Q: What does r2SCAN meta-GGA give for N_O in amorphous In-Zn oxide (In:Zn = 2:1) (oxygen position formerly bound to four indium atoms at 2.10, 2.18, 2.26 and 2.26 Å, Fermi level at the bottom of the conduction band, relative to half a molecule each of N2 and O2) (remark: a learned potential made the glass; not checked against measurements, and a related check on crystals missed; one site in one model)?
A: The E^f (q = +1) is 4.56 eV and the E^f (q = -1) is 4.71 eV.

Q: What does rev-vdW-DF2//r2SCAN+rVV10 give for the reaction Mo(PhEt)2 → C16H19Mo* + H* (by C-H scission; Mo(PhEt)2 = bis(ethylbenzene)molybdenum) at a full inhibitor layer of aniline (bound by aniline → C6H6N* + ½ H2; 2.0 per nm²), less one molecule per cell, on bare W(110) slab (supercell area of 1.48 nm²) (remark: not checked against measurements; a structure isn't fully relaxed)?
A: The ETS relative to the separated reactants is -2.65 eV, the ΔETS = ETS(with inhibitor) − ETS(without inhibitor), best site on each surface is 0.59 eV and the reaction energy with the products still adsorbed, referenced to the separated reactants is -3.06 eV.

Q: What does r2SCAN meta-GGA give for Ti_Ga in GaN (total magnetic moment 0 μB for q = +1 and 1 μB for q = 0) (remark: one charge would lose its carrier to a band; this method missed its lab check)?
A: The ε(+/0) − Ev is 2.66 eV and the Ec − ε(+/0) is -0.30 eV.

Q: What does r2SCAN+rVV10 give for a polar Pca2_1 HfO2(001) slab between the (111) faces of two silver electrodes shorted together (thickness 8 cation planes, fcc-Ag strained in plane to the ferroelectric, atomically sharp interfaces, monodomain, polarization with respect to the cubic fluorite phase) (remark: not checked against measurements)?
A: The min. principal electrode strain for lattice matching to the film (tensile > 0) is 4.1 % and the maximum principal strain of the electrode matched to the film (tensile positive) is 4.4 %.

Q: What does HISS give for a dangling bond on an N atom bonded to three Ga, near the SiO2–GaN(1-100) interface (0.8 Å into the GaN from interface 1, total charge 0, reaction: N• + H2 → N-H + H) (remark: one path at one site in one model; not checked against measurements)?
A: The forward activation energy is 0.17 eV.

Task: estimate the transition-state theory on rev-vdW-DF2//r2SCAN+rVV10 result for the reaction MoCl5 → MoCl4* + Cl* at a full inhibitor layer of CF3COOH (bound by CF3COOH → C2O2F3* + ½ H2; 5.6 per nm²) on bare TiN(100) slab (in-plane cell area 1.78 nm², pressure of the gas 10 Pa) (remark: not checked against measurements; from a constrained structure, not a true saddle; with estimated vibrations).
Answer: Arrhenius activation energy of the reaction from the adsorbed state at 400 °C 3.05 eV, log k (base 10, k in s⁻¹) for the surface reaction from the adsorbed state at 400 °C -12.0 and decadic logarithm of the reaction probability per incident molecule at 400 °C -27.8

Q: What does r2SCAN meta-GGA give for a Zn atom (bonded to 4 O at 1.99 to 2.09 Å) in In-Ga-Zn oxide (amorphous, 4:2:3 metal atomic ratio) (pristine, quenched model 2) (remark: such values missed their lab check; a learned potential made the glass)?
A: The ⁶⁷Zn NQCC (C_Q) is 21.3 MHz and the EFG asymmetry parameter η is 0.17.

Q: What does GGA-PBEsol give for wurtzite GaN alloyed with Mg and Hf at 16.7% and 16.7% of the cation sites, respectively ((0001) growth plane, -2% biaxial strain, disorder represented by a single quasi-random Ga32Mg8Hf8N48 supercell) (remark: not checked against measurements)?
A: The cell parameter a is 3.217 Å and the c is 5.308 Å.

Task: estimate the transition-state theory on RPBE with r2SCAN+rVV10's prefactor result for a single Co adatom on a 1-ML pseudomorphic Cu overlayer on Ru(0001) (remark: not checked against measurements; the added element's arrangement is assumed; only a scale, as the barrier is under 3 kT).
Answer: hopping rate per path in the easiest direction at 25 °C 1.3e+11 s⁻¹, hopping rate per path in the easiest direction at 100 °C 2.3e+11 s⁻¹, hopping rate per path in the easiest direction at 250 °C 4.6e+11 s⁻¹ and hopping rate per path in the easiest direction at 400 °C 6.7e+11 s⁻¹

Q: What does ωB97M-V//ωB97X-D3(BJ) give for the gas-phase dissociation Ti(iPr)Cl3 → TiCl3 + iPr (remark: not checked against measurements)?
A: The BDE(0 K) is 1.88 eV.

Task: estimate the HISS result for oxygen-vacancy–fluorine complex near the interface of an amorphous HfO2 film on amorphous InGa3Zn2O8 (z = 2.5 Å into amorphous InGa3Zn2O8, with z = 0 at interface 1) (remark: one site in one model; includes a wider rearrangement of the stack; a lower structure may be missing; not checked against measurements).
Answer: energy required to remove the F atom to a free atom, with the Fermi level at the VBM of amorphous InGa3Zn2O8 1.85 eV and binding energy with respect to atomic F (positive = exothermic binding) at EF = EV + Eg/2 of amorphous InGa3Zn2O8 3.75 eV

Task: estimate the RPBE//r2SCAN+rVV10 result for the reaction ZrI* + 3 F* → Zr vacancy + ZrF3I(g) at a top Zr atom (originally bonded to 6 F) on β-ZrF4(-111) (1.80 nm² cell) (remark: not checked against measurements).
Answer: desorption energy of the etching product 0.36 eV